First-principles data

formula  symmetry  theory  remark  formation enthalpy [eV atom⁻¹]  experiment
scandium aluminate  P21/m  MACE-MPA-0 (machine-learned potential)  -  -3.44  -
Bi3GaO6  P21/c  HSE06  doubtful: it includes the strain energy of another functional's geometry  -1.18  -
La3Au3AlGa5  Cm  PET-OMat-S (machine-learned potential)  -  -0.65  -
YZr2N3  P-3m1  LDA  doubtful: it includes the strain energy of another functional's geometry  -2.40  -
Ga4PBi2Sb  P-42m  PBEsol  -  -0.04  -
cotunnite-type manganese(II) fluoride  -  vdW-DF2  not the ground state; doubtful: it includes the strain energy of another functional's geometry  -2.54  MnF2 (P42/mnm): formation enthalpy -189 kcal/mol (single crystal, 298 K)
Zr5Zn  P4/mmm  SG4  doubtful: it includes the strain energy of another functional's geometry  -0.07  -
PuPd2Si2  I4/mmm  MACE-MPA-0 (machine-learned potential)  not the ground state  -0.78  -
Mg2Hf2Pt4Sb3As  C2  r2SCAN  -  -0.95  -
BaSrMgS2I2  I4mm  PBEsol  -  -1.87  -
Mg2Cd3S5  R-3m  PBEsol  -  -0.92  -
MgNi6As4  P-6m2  r2SCAN  -  -0.33  -
RbAlPH  P63mc  r2SCAN+rVV10  doubtful: it includes the strain energy of another functional's geometry  -0.60  -
Au13Cu2  P-1  MACE-MPA-0 (machine-learned potential)  -  0.00  -
Nb4AlSiC2  P-6m2  MACE-MPA-0 (machine-learned potential)  -  -0.57  -
alpha-arsenic tritelluride  -  vdW-DF-C09  doubtful: it includes the strain energy of another functional's geometry  0.00  formation enthalpy -37.7 kJ/mol (monoclinic, 298.15 K)
TaNi2P2  P-3m1  HSE06  doubtful: it includes the strain energy of another functional's geometry  -0.71  -
Rb2TeSe2  Cmc21  PBEsol  -  -0.82  -
TiNiCo6  Fm-3m  RPA@PBEsol  doubtful: it includes the strain energy of another functional's geometry  -0.07  -
Ta3Mo  Immm  HSE06  doubtful: it includes the strain energy of another functional's geometry  -0.14  -
BaCaZn  P4/mmm  LDA  -  -0.03  -
Ta3NbSn2O12  P1  HSE06  -  -2.54  -
Zr3TiCo4Ni4Zn4  I-42m  BEEF-vdW  doubtful: it includes the strain energy of another functional's geometry  -0.32  -
MoSi2-type Au2Al  I4/mmm  r2SCAN  -  -0.31  Au2Al (phase not stated): formation enthalpy -25 kcal/mol (298 K)